{"formula": "clean (101) facet of anatase-phase TiO₂", "case": "ordered monolayer of the phosphonic acid C11H26NO3P (R-PO(OH)2 → RPO3H* + H*, R = 11-aminoundecyl, H* on a surface anion), surface density 2.58 molecules per nm², 1 in each cell", "xc": "rev-vdW-DF2", "N_gauche in the tails [per cell]": 0, "avg. no. of bonds to substrate [per molecule]": 2, "average O(molecule)–Ti(surface) bond distance [angstrom]": 2.01}
{"formula": "clean Ag(111) single-crystal surface", "case": "ordered monolayer of the sulfonic acid C4H10O3S (R-SO3H → RSO3* + ½ H2, R = butyl), surface density 3.47 molecules per nm², 1 in each cell", "xc": "rev-vdW-DF2", "N_gauche in the tails [per cell]": 0, "avg. no. of bonds to substrate [per molecule]": 3, "average O(molecule)–Ag(surface) bond distance [angstrom]": 2.34}
{"formula": "bare β-Ga2O3(010)", "case": "ordered monolayer of the thiol C4H10S (R-SH → RS* + H*, R = butyl, H* on a surface anion), 4.37 molecules per nm², 3 per cell", "xc": "rev-vdW-DF2", "N_gauche in the tails [per cell]": 0, "avg. no. of bonds to substrate [per molecule]": 1.33, "average S(molecule)–Ga(surface) bond distance [angstrom]": 2.33}
{"formula": "bare CoSi2(111), ending in a Si-Co-Si trilayer", "case": "ordered monolayer of the thiol C4H10S (R-SH → RS* + ½ H2, R = butyl), surface density 4.1 molecules per nm², 2 in each cell", "xc": "rev-vdW-DF2", "N_gauche in the tails [per cell]": 0, "avg. no. of bonds to substrate [per molecule]": 2, "average S(molecule)–Si(surface) bond distance [angstrom]": 2.22, "average S(molecule)–Co(surface) bond distance [angstrom]": 2.33}
{"formula": "clean monoclinic ZrO₂(1̄11)", "case": "ordered monolayer of the alcohol C4H10O (R-OH → RO* + H*, R = butyl, H* on a surface anion), surface density 4.51 molecules per nm², 2 in each cell", "xc": "rev-vdW-DF2", "remark": "protons moved, so the layer isn't quite the equation's product", "N_gauche in the tails [per cell]": 0, "avg. no. of bonds to substrate [per molecule]": 1, "average O(molecule)–Zr(surface) bond distance [angstrom]": 2.21}
{"formula": "bare Ta(110)", "case": "ordered monolayer of the amine C12H27N (R-NH2 → RNH2*, R = dodecyl), 3.72 molecules per nm², 2 per cell", "xc": "rev-vdW-DF2", "N_gauche in the tails [per cell]": 0, "avg. no. of bonds to substrate [per molecule]": 1, "average N(molecule)–Ta(surface) bond distance [angstrom]": 2.33}
{"formula": "diamond(111):H at full coverage (one H per topmost C atom)", "case": "ordered monolayer of the alkyne C20H38 (C-H* + R-C≡CH → C-CH=CHR*, R = octadecyl), surface density 3.65 molecules per nm², 1 in each cell", "xc": "rev-vdW-DF2", "N_gauche in the tails [per cell]": 0, "avg. no. of bonds to substrate [per molecule]": 1, "bond length from the molecule's C to the surface's C [Å]": 1.53}
{"formula": "clean Cu(100) single-crystal surface", "case": "ordered monolayer of the thiol C11H22S (R-SH → RS* + ½ H2, R = undec-10-enyl), surface density 3.94 molecules per nm², 1 in each cell", "xc": "rev-vdW-DF2", "remark": "without the metal adatoms that real thiolates bind", "N_gauche in the tails [per cell]": 0, "avg. no. of bonds to substrate [per molecule]": 4, "average S(molecule)–Cu(surface) bond distance [angstrom]": 2.40}
{"formula": "bare Ir(111)", "case": "ordered monolayer of the amine C12H27N (R-NH2 → RNH2*, R = dodecyl), 4.49 molecules per nm², 2 per cell", "xc": "rev-vdW-DF2", "N_gauche in the tails [per cell]": 0, "avg. no. of bonds to substrate [per molecule]": 1, "average N(molecule)–Ir(surface) bond distance [angstrom]": 2.20}
{"formula": "clean ZrN(100)", "case": "ordered monolayer of the carboxylic acid C11H5F17O2 (R-COOH → RCOO* + ½ H2, R = 1H,1H,2H,2H-perfluorodecyl), surface density 3.82 molecules per nm², 2 in each cell", "xc": "rev-vdW-DF2", "N_gauche in the tails [per cell]": 2, "avg. no. of bonds to substrate [per molecule]": 2, "average O(molecule)–Zr(surface) bond distance [angstrom]": 2.22}
{"formula": "bare tetragonal SrTiO3(001), SrO-ended", "case": "ordered monolayer of the carboxylic acid C9H18O2 (R-COOH → RCOO* + H*, R = octyl, H* on a surface anion), surface density 4.95 molecules per nm², 3 in each cell", "xc": "rev-vdW-DF2", "N_gauche in the tails [per cell]": 0, "avg. no. of bonds to substrate [per molecule]": 3.33, "average O(molecule)–Sr(surface) bond distance [angstrom]": 2.67}
{"formula": "clean AlN(101̄0)", "case": "ordered monolayer of the amine C4H11N (R-NH2 → RNH2*, R = butyl), surface density 2.59 molecules per nm², 2 in each cell", "xc": "rev-vdW-DF2", "remark": "protons moved, so the layer isn't quite the equation's product", "N_gauche in the tails [per cell]": 0, "avg. no. of bonds to substrate [per molecule]": 1.5, "average N(molecule)–Al(surface) bond distance [angstrom]": 1.99}
{"formula": "clean (11̄02) facet of α-phase Al₂O₃", "case": "ordered monolayer of the alcohol C8H18O (R-OH → RO* + H*, R = octyl, H* on a surface anion), surface density 4.11 molecules per nm², 1 in each cell", "xc": "rev-vdW-DF2", "N_gauche in the tails [per cell]": 0, "avg. no. of bonds to substrate [per molecule]": 1, "bond distance between the adsorbate O and the surface Al [angstrom]": 1.83}